Computed values

Q: What does r²SCAN+rVV10 give for ZrCl3 (zirconium trichloride) [P6_3/mcm]?
A: The cohesive energy is 4.59 eV per atom.